With DFT-r2SCAN, we obtain for a Si dangling bond (backed by three O) with added SH near the interface of SiO2 on Si0.75Ge0.25(001) strained to Si (3.6 Å into the amorphous SiO2 from interface 2) (remark: one site in one model; the site was built around H, so may be tight; a lower structure may be missing; its depth differs with its charge; not checked against measurements) a passivation reaction energy (negative if exothermic) exchanging atoms with orthorhombic S8 and H2 molecules (Fermi level at mid-gap of Si0.75Ge0.25) of -2.63 eV and an energy of passivation by H2S with release of 1/2 H2 (exothermic if negative), Fermi level at mid-gap of Si0.75Ge0.25 of -2.34 eV.

With PBEsol on r²SCAN geometries, we obtain for Pd on Ta's site in amorphous Ta4N (mean over sites) (remark: not checked against measurements; a learned potential made the glass; sites were chosen for an easy hop of the host's atom) a binding energy to a neighboring Ta vacancy (positive = attractive) of 0.00 eV, a ΔE‡ for the hop into a neighboring Ta vacancy of 0.96 eV and an Ea(vacancy hop) − Ea(Ta self-hop), from barrier difference minus vacancy binding of 0.10 eV.

Calculations on the reaction Ti(CH3CH(CH3)O)4* → Ti(CH3CH(CH3)O)3(CH3C(CH3)O)* + H* on Si/Ti-terminated C54-TiSi2(131) (axes a < b < c) with r²SCAN+rVV10//rev-vdW-DF2 (remark: the same calculation in rev-vdW-DF2 missed its lab check) yield a forward activation barrier from the adsorbed reactant of 1.29 eV and a transition-state energy referenced to the vapor-phase reactant of -2.71 eV.

With DD-r²SCAN, we obtain for a Sn–Li defect pair (Sn_Ga–Li_Ga) in hexagonal gallium nitride (most stable geometry for each charge state) (remark: the spin is unsure; not checked against measurements) a lowest principal value of the defect elastic dipole, q = +1, Fermi energy at the valence-band maximum (expansion positive) of 9.5 eV, a middle principal elastic dipole moment at charge +1, Fermi level at VBM (sign convention: positive expands the crystal) of 12.9 eV and an elastic dipole tensor, max. principal value (q = +1, EF at VBM, > 0 for expansion) of 14.3 eV.

With DD-PBE0 on HSE06 geometries, we obtain for a vanadium-for-Al substitution in w-aluminum nitride (charge -1, spin 3/2, about C1 symmetry, nucleus: V with 4 N at 2.06 to 2.11 Å, part of the defect and with the most spin) a Voronoi spin population of the atom of 2.558 electrons.

Calculations on a surface Ge atom (bonded to 3 Ge, and to N of the adsorbate; 0.5 Å below the adsorbate-free surface's top heavy atom) beside the adsorbed product of the step NH3 → NH2* + H* (NH3 dissociates at a bond to H) on bare Ge(100) slab with p(2×2) dimer buckling (adsorption density 0.78 nm⁻²) with r²SCAN ΔSCF on r²SCAN+rVV10 geometries (remark: a 3p hole stands in for the 3d one; the product may have lower forms) yield an EB(Ge 3d5/2) (adsorbate-free surface E_vac = 0, calibrated to one experimental line) of 34.05 eV, a ΔBE(Ge 3d5/2) vs. the substrate peak of 0.25 eV, a Ge 3d5/2 core-level shift excluding final-state screening, relative to the same line of the substrate of -0.02 eV and a final-state (screening) contribution to the Ge 3d5/2 binding energy shift from the substrate line of 0.27 eV.

Calculations on a C atom (in C2H5; bonded to 2 H and C, and to Zn of the surface) of the adsorbed product of the step ZnEt2 → ZnEt* + Et* on unfunctionalized (10-10) face of ZnO in the wurtzite structure (adsorption density 0.75 nm⁻²) with r²SCAN on r²SCAN+rVV10 geometries (remark: the product may have lower forms) yield a Bader charge on C in the ground state of -0.27 e, a Bader charge of C with the core hole (hole charge included) of -1.11 e and an increase in the adsorbate's Bader electron population with the core hole (an overestimate of the charge transfer) of 0.41.

Calculations on a N–Al defect pair (N_Si–Al_Si) in diamond cubic silicon (Fd-3m) (charge -1, Cs symmetry, atom: the defect's Al, with 1 N and 3 Si as neighbours) with DFT-r2SCAN yield an ωE (stiffest axis, all other atoms clamped) of 368 cm⁻¹, a middle principal Einstein frequency of the atom with the rest of the lattice held fixed of 314 cm⁻¹ and a ν̃_E (softest axis, all other atoms fixed) of 312 cm⁻¹.

With DFT-HSE06, we obtain for a Hf-for-Mg substitution (Hf_Mg) in tetragonal MgZnSe2 (P-4m2) (ordered alloy) (remark: spin-orbit coupling matters here, and is left out; less sure for a partly filled d or f shell; the host's gap may be too narrow) a (+/2+) defect level above the top of the valence band of 1.94 eV, a (+/2+) defect level below the bottom of the conduction band of 1.00 eV, a (0/+) defect level above the top of the valence band of 2.84 eV and a (0/+) defect level below the bottom of the conduction band of 0.10 eV.

With rev-vdW-DF2, we obtain for the band of the antisymmetric Mo-N stretch of NH bonded to three Mo (the lower in wavenumber of 2 such; one mode per cell) at the reacting site after the step NH2* → NH* + H* (earlier: NH2 is adsorbed alone) on pristine Mo(110) (supercell cross-section 1.1 nm²) (remark: the product may have lower forms) an average interatomic distance in the bonds that stretch of 2.110 Å.

Calculations on a Mn-for-Al substitution (Mn_Al) in rhombohedral lanthanum aluminate (spin state with total moment 3 μB for defect charge +1 and 4 μB for defect charge 0) with DFT-r2SCAN (remark: a lower electronic state was found; such values missed their lab check) yield a Franck–Condon energy EFC in final charge state +1, from the ground-state geometry of initial charge state 0 of 1.22 eV, a mean number of phonons emitted (Huang–Rhys factor) on relaxing in charge state +1 from the charge 0 geometry of 28, an effective phonon energy ħΩ in charge state +1, along the +1/0 configuration coordinate of 37 meV, a Franck–Condon energy EFC in final charge state 0, from the ground-state geometry of initial charge state +1 of 1.30 eV, a mean number of phonons emitted (Huang–Rhys factor) on relaxing in charge state 0 from the charge +1 geometry of 31 and an effective phonon energy ħΩ in charge state 0, along the +1/0 configuration coordinate of 37 meV.

With DFT-r2SCAN, we obtain for a Se–Cd defect pair (Se_P–Cd_In) in zinc blende indium phosphide (F-43m) (charge 0, atom: Se with 3 In at 2.68 Å and 1 Cd at 2.77 Å, part of the defect) a ground-state Bader charge of Se of -0.77 e.

Calculations on an As–As defect pair (As_Ge–As_Ge) in tetragonal germanium dioxide (charge +1, spin 1/2, about C2v symmetry, nucleus: As with 6 O at 1.81 to 1.87 Å, part of the defect, 2.95 Å from the atom with the most spin) with DD-PBE0 on HSE06 geometries (remark: this charge is never the stable one; the isotropic part lacks core polarization) yield a ⁷⁵As isotropic hyperfine coupling constant a_iso of 366 MHz and a ⁷⁵As dipolar hyperfine coupling A_dip (A∥ = A_iso + 2A_dip) of 0.58 MHz.

With DD-r²SCAN, we obtain for a N-for-O substitution (N_O) in HfZrO4 (HZO) (Pc) (before capture: O site, 2 Hf + 2 Zr at d̄ = 2.19 Å, after capturing an electron: O site, 2 Hf + 2 Zr at d̄ = 2.19 Å, M = 0 μB (q = +5), 1 μB (q = +4), metastable at q = +4) (remark: it has rearranged away from the named sites; one charge is never the lowest (negative U); an unsure charge correction; the carrier changes its orbital on the way; a lower structure may be missing; such barriers missed their lab check, and real ones can be far lower) an electron capture barrier from Marcus theory (initial charge state +5) of 0.11 eV.

With r²SCAN ΔSCF on r²SCAN+rVV10 geometries, we obtain for a surface Al atom (bonded to 5 O, and to Br of the adsorbate; 1.6 Å below the adsorbate-free surface's top heavy atom) beside reacted HBr (split into Br (on Al) and H (on O)) on hydroxyl-covered α-Al2O3(1-102) bearing 4.1 bridging and 4.1 terminal OH per nm² (adsorption density 0.82 nm⁻²) (remark: its lab check passed, but had no case like this; other products may be lower) a ΔBE(Al 2p3/2) vs. the substrate peak of 0.36 eV, an Al 2p3/2 core-level shift excluding final-state screening, relative to the same line of the substrate of 0.34 eV and a final-state (screening) contribution to the Al 2p3/2 binding energy shift from the substrate line of 0.02 eV.

Calculations on a Mo-for-Sn substitution (Mo_Sn) in tetragonal rutile tin dioxide (most stable geometry for each charge state) with DFT-HSE06 (remark: not checked against measurements) yield a lowest principal value of the defect elastic dipole, q = +2, Fermi energy at the valence-band maximum (expansion positive) of -11.2 eV, a middle principal elastic dipole moment at charge +2, Fermi level at VBM (sign convention: positive expands the crystal) of -7.1 eV and an elastic dipole tensor, max. principal value (q = +2, EF at VBM, > 0 for expansion) of 0.6 eV.

With DFT-r2SCAN, we obtain for a H–K defect pair (H_i–K_Sn) in alpha-tin monoxide (P4/nmm) (charge 0, C1 but nearly Cs symmetry, local vibrational mode: the 2nd highest of 3, a bend or wag of H across its bond to O) (remark: the structure may be metastable in r2SCAN) a change in harmonic wavenumber upon deuteration at the defect's H site of -296.4 cm⁻¹ and a H/D wavenumber ratio in the harmonic approximation on deuteration of the defect of 1.404.

Calculations on aluminum- and scandium-doped Pca2_1 Hf0.5Zr0.5O2 with the two dopants on 3.12% and 3.12% of the cation sites respectively and 1.56% of the O sites vacant for charge compensation (zero stress, one Hf15Zr15AlScO63 SQS supercell, coherent switching path through the t-phase) with r²SCAN+rVV10 yield a V/N_cation at the transition state of 33.39 Å^3 and a calculated band gap (at the transition state) of 4.52 eV.

With HSE06 on r²SCAN geometries, we obtain for an O atom (bonded to 4 In at 2.15 to 2.28 Å) in In2O3 (amorphous) (melt-quench model no. 6, without defects) (remark: such values missed their lab check; a learned potential made the glass) a C_Q(¹⁷O) of 2.33 MHz.

With DFT-PBEsol, we obtain for the band of the bend of OH bonded to Ga (one mode per cell) at the reacting site after the step Ga-O-H* + HfCl4 → Ga-O-HfCl3* + HCl (earlier: GaMe3 binds at O-H and loses Me as CH4, then H2O replaces the grafted group's Me with OH, releasing CH4 (twice)) on α-cristobalite SiO2(101) with 4.9 single silanols per nm² (1.6 nm² cell) (remark: not checked against measurements; another conformer than in r2SCAN+rVV10; the product may have lower forms; rough, from few k-points) a sum of the two in-plane components of the infrared intensity per cell of 260 km/mol.

Calculations on Cl-doped wurtzite CdSe (P6₃mc) with 6.25% of the Se sites replaced by Cl (1.1×10²¹ cm⁻³) (periodic doping, neutral charge state, lattice vectors held at pristine r2SCAN+rVV10 values, SOC off) with TASK on r²SCAN geometries (remark: the same calculation in HSE06 missed its lab check) yield an EF − EV of 3.227 eV, an increase in the optical gap ΔEg,opt of 1.196 eV, an electron optical effective mass of 0.486 m_e and a Drude plasma frequency of 1.77 eV.

With optB88-vdW//rev-vdW-DF2, we obtain for H transfer from adsorbed CH3C(CH2)CH3 to the Mo/Si-terminated tetragonal MoSi2(110) surface to give CH3C(CH)CH3* and H* (remark: the same calculation in rev-vdW-DF2 missed its lab check) a forward activation barrier from the adsorbed reactant of 0.59 eV and a transition-state energy referenced to the vapor-phase reactant of -0.49 eV.

Calculations on a vanadium-for-Si substitution in 3C-silicon carbide (F-43m) (3C polytype, charge 0, spin 1/2, about D2d symmetry, nucleus: C with 4 Si at 1.88 to 1.89 Å, 4.76 Å from the atom with the most spin, mean of 8 alike) with DD-PBE0 on HSE06 geometries yield an isotropic ¹³C hyperfine coupling constant of 1.45 MHz, a dipolar ¹³C hyperfine coupling constant T (A∥ = a_iso + 2T) of 0.17 MHz and a Voronoi spin population of the atom of 0.000 electrons.

Calculations on a Si–O defect pair (Si_B–O_N) in c-boron nitride (charge +1, spin 1/2, about Cs symmetry, nucleus: B with 4 N at 1.55 to 1.57 Å, 2.39 Å from the atom with the most spin, mean of 2 alike) with PBEsol on HSE06 geometries (remark: this charge is never the stable one) yield an isotropic ¹¹B hyperfine coupling constant of 14.3 MHz, an A_dip(¹¹B) (A∥ = A_iso + 2A_dip) of 1.68 MHz and a Voronoi spin population of the atom of 0.020 electrons.